Q: What does RPBE//rev-vdW-DF2 give for the reaction TiHCpCl2* + H* → TiCpCl2* + H2* on Al-terminated γ-TiAl(110) (remark: this method puts whole depositions too far uphill; may include the slab's own magnetism)?
A: The reaction energy for separately adsorbed reactants and products is 0.55 eV.

Task: estimate the RPBE//rev-vdW-DF2 result for SiCl3CH2CHCH2* → CH2CHCH2* + SiCl3* on Si-terminated IrSi(011) (b < a < c) (remark: not checked against measurements).
Answer: reaction energy for separately adsorbed reactants and products -0.80 eV

Q: What does r2SCAN+rVV10//rev-vdW-DF2 give for the reaction H2* + I* → HI* + H* on Mo/N-terminated β-Mo2N(001) (remark: not checked against measurements)?
A: The reaction energy for separately adsorbed reactants and products is 2.21 eV.

Q: What does optB88-vdW//r2SCAN+rVV10 give for the reaction Ru(dmbd)(CO)3 → C9H9O3Ru* + H* (by C-H scission; Ru(dmbd)(CO)3 = tricarbonyl(2,3-dimethylbutadiene)ruthenium) on bare (0001) face of ruthenium (1.01 nm² cell) (remark: not checked against measurements; other bonds change too)?
A: The adsorbed-product state energy with respect to the isolated reactants (with annealing of the surface) is -3.78 eV.

Q: What does rev-vdW-DF2//r2SCAN+rVV10 give for the etch step (*Si)SiCl3 → *SiCl + SiCl2(g) (SiCl2 leaving; once the site has reacted with 2 Cl2) on Cl-terminated Si0.5Ge0.5(100)-(2×1) surface with one Cl per dimer atom (1.22 nm² cell) (remark: not checked against measurements; includes the strain of a crowded layer; one random arrangement of the alloy)?
A: The reaction energy to the separated products, at the best site found is 0.51 eV and the ΔEr for forming the adsorbed products, before they desorb is 0.44 eV.

Q: What does r2SCAN on r2SCAN+rVV10 geometries give for the reaction P=O + HF → P(F)-OH of one molecule with one P=O bond in phosphosilicate glass with one P to eight Si (modelled as Si32P4O74) (at one 1.45 Å bond picked for a low product, with the attacked P bonded to 4 O, and the double bond's O to 1 P) (remark: the same calculation in r2SCAN+rVV10 missed its lab check on reaction energies; the glass is a bond-switching model)?
A: The product-state energy with the free molecule plus empty glass as the zero of energy (negative = more stable) is -0.32 eV.

Task: estimate the r2SCAN+rVV10 result for the reaction MoO2Cl2 → MoO2Cl* + Cl* on OH-covered wurtzite CoO(0001) (5.7 bridging OH/nm²) as a model for the native oxide on Co (1.40 nm² cell) (remark: not checked against measurements; other bonds change too).
Answer: E(adsorbed products) − E(separated reactants) -3.10 eV

Task: estimate the rev-vdW-DF2 result for the reaction Rh(chd)* + O* → Rh(cyclo[CH2CHCHCHCHCH])* + OH* on Rh(211) (chd: 1,3-cyclohexadiene) (remark: this method puts whole depositions too far uphill).
Answer: reaction energy for separately adsorbed reactants and products -0.56 eV

Q: What does RPBE//r2SCAN+rVV10 give for the ligand transfer Cl* + Al(CH3)3 → CH3* + AlCl(CH3)2, which hands CH3 to a top Ni atom (originally bonded to 5 Cl) on (10-14) facet of NiCl2 (1.44 nm² cell) (remark: not checked against measurements; its electronic state is in doubt; the product has a lower form)?
A: The energy change of reaction, separated reactants to products after desorption is 0.07 eV.

Q: What does HSE06-D3(BJ)//r2SCAN+rVV10 give for the reaction MoCl5 → MoCl4* + Cl* at a full inhibitor layer of HCOOH (bound by HCOOH + OH* → CHO2* + H2O; 4.5 per nm²), less one molecule per cell, on amorphous Al2O3 with 7.2 OH/nm² (1.11 nm² cell) (remark: not checked against measurements; one patch of a glass that a learned potential made; the slab has a lower form)?
A: The E(adsorbed products) − E(separated reactants) is 0.25 eV.

Task: estimate the rev-vdW-DF2 result for AlHCl* → AlCl* + H* on Co(0001) (remark: this method puts whole depositions too far uphill).
Answer: reaction energy for separately adsorbed reactants and products -0.83 eV

Task: estimate the optB88-vdW//rev-vdW-DF2 result for I elimination from adsorbed cyclo[CH(SiI)CHCHCHCH] to adsorbed cyclo[CH(Si)CHCHCHCH] plus adsorbed I on the Si-terminated NiSi2(111) surface (remark: not checked against measurements).
Answer: reaction energy for separately adsorbed reactants and products -0.04 eV

Q: What does HSE06-D3(BJ)//r2SCAN+rVV10 with a ωB97M-V cluster correction give for the etch step (*O)2SiF2 + HF(g) + HF(g) → (*O)SiF3 + *OH + HF(g) (HF breaking the Si-O back bond, with a second HF as the proton's relay) on amorphous SiO2 with 4.1 F per nm² (at the Si that starts bonded to F at 1.56, F at 1.58, O at 1.60 and O at 1.61 Å, whose 1.61 Å bond breaks, 1.45 nm² cell) (remark: not checked against measurements; one patch of a glass that a learned potential made; one site of one small amorphous model; the surface is metastable, as it has a lower form)?
A: The ΣE(isolated products) − ΣE(isolated reactants) is -0.34 eV, the relative energy of the adsorbed product state (separated reactants = 0) is -0.80 eV and the energy required to desorb the volatile reaction product is 0.46 eV.

Task: estimate the rev-vdW-DF2 result for Al(C2H5)2(a) → Al(C2H5)(a) + C2H5(a), IrAl(110), Al/Ir termination (remark: this method puts whole depositions too far uphill).
Answer: reaction energy for separately adsorbed reactants and products -0.37 eV

Task: estimate the r2SCAN+rVV10//rev-vdW-DF2 result for the splitting of adsorbed PO into oxygen and phosphorus adatoms on the ruthenium/silicon-terminated (110) face of RuSi with the CsCl crystal structure (remark: not checked against measurements).
Answer: reaction energy for separately adsorbed reactants and products -0.26 eV

Task: estimate the RPBE//rev-vdW-DF2 result for the reaction Ti(CH3CH(CH2)CH3)(N(CH3)2)2Cl* → Ti(CH3C(CH2)CH3)(N(CH3)2)2Cl* + H* on Al-terminated Al3Ti(110) (remark: this method puts whole depositions too far uphill).
Answer: reaction energy for separately adsorbed reactants and products 0.62 eV